Formula	Space group	Functional	Lowest ω_opt(Γ) (< 0 if imaginary) [cm-1]
RuAsTe	#14	MACE-MPA-0 (machine-learned potential)	88.42
Pt3S2Se2Te2	#156	rVV10	28.01